Calculated properties

## gas-phase ion-pair formation e⁻ + Al(hfac) → Al⁺ + hfac⁻ + e⁻, hfac: hexafluoroacetylacetonato
B2GP-PLYP-D3(BJ)//ωB97X-D3(BJ) results
remark: not checked against measurements
thermodynamic energy threshold E_thr at 0 K: 7.13 eV

## gas-phase dissociative ionization e⁻ + Hf(NH2)2(NMe2)2 → Hf(NH2)2(NMe2)⁺ + NMe2 + 2 e⁻
B2GP-PLYP-D3(BJ)//ωB97X-D3(BJ) results
remark: not checked against measurements
thermodynamic energy threshold E_thr at 0 K: 9.70 eV

## gas-phase dissociative ionization e⁻ + SiMe3(dmae) → SiMe3 + dmae⁺ (rearranged) + 2 e⁻, dmae: 2-dimethylaminoethoxo
ωB97M-V//ωB97X-D3(BJ) results
remark: not checked against measurements
thermodynamic energy threshold E_thr at 0 K: 9.95 eV

## H⁺ fragment ion production via e⁻ + N2H4 → N2H3 + H⁺ + 2e⁻ in the gas phase, parent molecule: hydrazine
B2GP-PLYP-D3(BJ)//ωB97X-D3(BJ) results
remark: this method's mean absolute error is over its lab check's limit
thermodynamic energy threshold E_thr at 0 K: 16.93 eV

## the gas-phase dissociative electron attachment e⁻ + Et2S2 → CH3CHSSCH2CH3⁻ + H, parent molecule: diethyl disulfide
ωB97M-V//ωB97X-D3(BJ) results
remark: not checked against measurements
thermodynamic energy threshold E_thr at 0 K: 2.49 eV

## formation of the H2O⁺/GaH3⁻ ion pair in electron collisions with free GaH3(OH2) molecules
B2GP-PLYP-D3(BJ)//ωB97X-D3(BJ) results
remark: not checked against measurements
thermodynamic energy threshold E_thr at 0 K: 12.72 eV

## gas-phase dissociative ionization e⁻ + Nb(NtBu)Br → NbBr⁺ + NtBu + 2 e⁻
r2SCAN-D4//ωB97X-D3(BJ) results
remark: not checked against measurements
thermodynamic energy threshold E_thr at 0 K: 12.51 eV

## the gas-phase dissociative electron attachment e⁻ + SnH(NH2)2 → Sn(NH2)2 + H⁻
B2GP-PLYP-D3(BJ)//ωB97X-D3(BJ) results
remark: not checked against measurements
thermodynamic energy threshold E_thr at 0 K: 0.40 eV

## gas-phase DI process e⁻ + CoCl(CO)3 → 2e⁻ + CoCl(CO)2⁺ + CO
B2GP-PLYP-D3(BJ)//ωB97X-D3(BJ) results
remark: not checked against measurements; a ground state's spin is unsure
thermodynamic energy threshold E_thr at 0 K: 10.07 eV

## O-loss channel forming CrCl3⁻ in DEA to gaseous CrOCl3
r2SCAN-D4//ωB97X-D3(BJ) results
remark: not checked against measurements
thermodynamic energy threshold E_thr at 0 K: 1.41 eV

## gas-phase dissociative electron attachment e⁻ + WCpH2 → WH2⁻ + Cp
ωB97M-V//ωB97X-D3(BJ) results
remark: not checked against measurements; a ground state's spin is unsure
thermodynamic energy threshold E_thr at 0 K: 3.59 eV

## the gas-phase ion-pair formation e⁻ + C2H3 → C2H2⁺ + H⁻ + e⁻, parent molecule: vinyl radical
PBE0-D3(BJ)//ωB97X-D3(BJ) results
remark: not checked against measurements
thermodynamic energy threshold E_thr at 0 K: 12.28 eV

## the gas-phase dissociative ionization e⁻ + SnCl(OH)3 → Sn(OH)3⁺ + Cl + 2 e⁻
PBE0-D3(BJ)//ωB97X-D3(BJ) results
remark: not checked against measurements
thermodynamic energy threshold E_thr at 0 K: 11.74 eV

## dissociative electron attachment to gas-phase SF3Br yielding F⁻ and SF2Br
CCSD(T)//ωB97X-D3(BJ) results
remark: not checked against measurements
thermodynamic energy threshold E_thr at 0 K: 0.38 eV

## gas-phase electron–SiH2ClBr collision process yielding the SiH2Br⁺ fragment ion, a neutral Cl atom and 2 free electrons
B2GP-PLYP-D3(BJ)//ωB97X-D3(BJ) results
remark: not checked against measurements
thermodynamic energy threshold E_thr at 0 K: 12.32 eV

## gas-phase dissociative electron attachment e⁻ + B(iPr)Cl2 → B(iPr)Cl⁻ + Cl
CCSD(T)//ωB97X-D3(BJ) results
remark: not checked against measurements
thermodynamic energy threshold E_thr at 0 K: 4.41 eV

## gas-phase dissociative electron attachment e⁻ + GaEtCl → GaCl + C2H5⁻
ωB97M-V//ωB97X-D3(BJ) results
remark: not checked against measurements
thermodynamic energy threshold E_thr at 0 K: 0.88 eV

## gas-phase dissociative electron attachment e⁻ + ZrCl3(OEt) → ZrCl3⁻ + OEt
ωB97M-V//ωB97X-D3(BJ) results
remark: not checked against measurements; a ground state's spin is unsure; a structure keeps a stray imaginary mode
thermodynamic energy threshold E_thr at 0 K: 3.52 eV

## CO⁺ + FeCl2 + 2e⁻ fragmentation channel of gas-phase FeCl2(CO) under electron impact
CCSD(T)//ωB97X-D3(BJ) results
remark: not checked against measurements
thermodynamic energy threshold E_thr at 0 K: 14.52 eV

## gas-phase dissociative ionization e⁻ + furan → C4H3O (SMILES [c]1ccoc1) + H⁺ + 2 e⁻
ωB97M-V//ωB97X-D3(BJ) results
thermodynamic energy threshold E_thr at 0 K: 18.62 eV

## electron-impact fragmentation of SeCl3 gas into the cation SeCl2⁺ and the atomic anion Cl⁻
r2SCAN-D4//ωB97X-D3(BJ) results
remark: not checked against measurements
thermodynamic energy threshold E_thr at 0 K: 6.95 eV

## gas-phase dissociative ionization e⁻ + Si(OMe)3(OiPr) → Si(OMe)3 + OiPr⁺ (rearranged) + 2 e⁻
B2GP-PLYP-D3(BJ)//ωB97X-D3(BJ) results
remark: not checked against measurements
thermodynamic energy threshold E_thr at 0 K: 11.01 eV

## the gas-phase dissociative ionization e⁻ + Ir(C5Me5)(CO) → Ir(CO) + C5Me5⁺ + 2 e⁻
B2GP-PLYP-D3(BJ)//ωB97X-D3(BJ) results
remark: not checked against measurements; a ground state's spin is unsure
thermodynamic energy threshold E_thr at 0 K: 10.24 eV

## the gas-phase ion-pair formation e⁻ + SbH → Sb⁺ + H⁻ + e⁻
B2GP-PLYP-D3(BJ)//ωB97X-D3(BJ) results
remark: not checked against measurements; an atom's spin-orbit lowering may be too small
thermodynamic energy threshold E_thr at 0 K: 10.51 eV

## the gas-phase dissociative electron attachment e⁻ + SiF3(OH) → SiF3 + OH⁻
B2GP-PLYP-D3(BJ)//ωB97X-D3(BJ) results
remark: not checked against measurements
thermodynamic energy threshold E_thr at 0 K: 4.15 eV

## gas-phase dissociative ionization e⁻ + SeH(iPr) → Se(iPr) + H⁺ + 2 e⁻
r2SCAN-D4//ωB97X-D3(BJ) results
remark: not checked against measurements
thermodynamic energy threshold E_thr at 0 K: 16.78 eV

## gas-phase reaction e + CaF → Ca⁺ + F + 2e
PBE0-D3(BJ)//ωB97X-D3(BJ) results
remark: not checked against measurements
thermodynamic energy threshold E_thr at 0 K: 11.53 eV

## Cl⁺ fragment ion production via e⁻ + TiCl3(OH) → TiCl2(OH) + Cl⁺ + 2e⁻ in the gas phase
r2SCAN-D4//ωB97X-D3(BJ) results
remark: not checked against measurements
thermodynamic energy threshold E_thr at 0 K: 17.26 eV

## gas-phase ion-pair formation e⁻ + W(CO)4(CNMe) → W(CO)4⁺ + CNMe⁻ (as loosely held pieces) + e⁻, CNMe: methyl isocyanide
B2GP-PLYP-D3(BJ)//ωB97X-D3(BJ) results
remark: not checked against measurements
thermodynamic energy threshold E_thr at 0 K: 10.76 eV

## gas-phase dissociative ionization e⁻ + InMe2(NEtMe) → InMe2 + NEtMe⁺ (rearranged) + 2 e⁻
r2SCAN-D4//ωB97X-D3(BJ) results
remark: not checked against measurements
thermodynamic energy threshold E_thr at 0 K: 7.77 eV

## H⁺ fragment ion production via e⁻ + RhH(OAc)2 → Rh(OAc)2 + H⁺ + 2e⁻ in the gas phase
ωB97M-V//ωB97X-D3(BJ) results
remark: not checked against measurements
thermodynamic energy threshold E_thr at 0 K: 15.95 eV

## gas-phase dissociative electron attachment e⁻ + PdCl2(PMe3) → PdCl(PMe3) + Cl⁻
r2SCAN-D4//ωB97X-D3(BJ) results
remark: not checked against measurements
thermodynamic energy threshold E_thr at 0 K: -0.03 eV